1. yttrium copper manganese telluride YCuMnTe3 (space group Cmcm, #63): r2SCAN+rVV10 net spin moment 0.0 μ_B/atom
2. barium manganese titanium oxide Ba2MnTiO6 (space group R-3m, #166): r2SCAN+U net spin moment 0.0 μ_B/atom
3. Na2CuN4O12 (space group P21/c, #14): DFT-r2SCAN net spin moment 0.1 μ_B/atom
4. MnRhPtZn intermetallic (space group F-43m, #216): DFT-r2SCAN net spin moment 0.0 μ_B/atom
5. manganese nickel gold nitride Mn2NiAuN (space group P4/mmm, #123): DFT-r2SCAN net spin moment 0.0 μ_B/atom
6. thallium osmium tantalum oxide TlOsTaO6 (space group Cm, #8): DFT-r2SCAN net spin moment 0.0 μ_B/atom
7. chromium rhodium phosphide Cr3RhP4 (space group Pm, #6): DFT-r2SCAN net spin moment 0.4 μ_B/atom
8. lithium thallium cerium bromide LiTlCe2Br8 (space group P2/m, #10): r2SCAN+U net spin moment 0.0 μ_B/atom
9. Y4MnS7 (space group Cm): DFT-r2SCAN net spin moment 0.0 μ_B/atom
10. magnesium nickel antimonide MgNi7Sb2 (space group I4/mmm, #139): DFT-r2SCAN net spin moment 0.1 μ_B/atom
11. copper cobalt aluminum selenide CuCoAlSe4 (space group P4122, #91): DFT-r2SCAN net spin moment 0.0 μ_B/atom
12. La3CoAg2 intermetallic (space group Cmmm, #65): DFT-r2SCAN net spin moment 0.0 μ_B/atom